DFT results

Formula & Space group & Case & Method & Result \\
\hline
CuMoTi & P4/nmm, #129 & ε_biax = +1.5% in the (100) plane, all other strains zero & DFT-PBEsol & D(E) averaged from about 0.2 eV below to about 0.2 eV above EF 0.540 states/eV per atom; directionally averaged bare plasma frequency 4.505 eV; direction-averaged ρλ 11.43 10⁻¹⁶ Ω m²; E_strained − E_unstrained 8.372 meV atom⁻¹; avg. in-plane stress (+ = tension) 6.016 GPa \\
MnCo3Ga4 & P4/mmm & - & SCAN+rVV10 & D(E) averaged from about 0.2 eV below to about 0.2 eV above EF 0.485 states/eV per atom; spin polarization near the Fermi level 10.04 %; maximum atom-resolved spin moment 3.108 μ_B \\
GaRuSc & P-62m, #189 & - & DFT (LDA) & D(E) averaged from about 0.2 eV below to about 0.2 eV above EF 0.580 states/eV per atom \\
CuRh₂Zr & P4/mmm, #123 & - & WC & D(E) averaged from about 0.2 eV below to about 0.2 eV above EF 0.874 states/eV per atom; Fermi velocity averaged over the Fermi surface 2.970 10⁵ m/s \\
N₄TaV₂Zr & Pmm2, #25 & - & HSE12s & D(E) averaged from about 0.2 eV below to about 0.2 eV above EF 0.382 states/eV per atom \\
Mo₄W₅ & I4/mmm, #139 & - & r2SCAN+D3(BJ)-ATM+SOC & D(E) averaged from about 0.2 eV below to about 0.2 eV above EF 0.438 states/eV per atom \\
TaRe2MoP4 & P3m1 & - & DFT-HSE06 & D(E) averaged from about 0.2 eV below to about 0.2 eV above EF 0.404 states/eV per atom \\
Cu₂GaZr & Fm-3m, #225 & under uniaxial strain of -0.75% in the [111] direction & DFT-r2SCAN & D(E) averaged from about 0.2 eV below to about 0.2 eV above EF 0.279 states/eV per atom; Fermi velocity averaged over the Fermi surface 7.933 10⁵ m/s; E_strained − E_unstrained 0.413 meV atom⁻¹; σ_uniaxial (tensile > 0) -1.266 GPa \\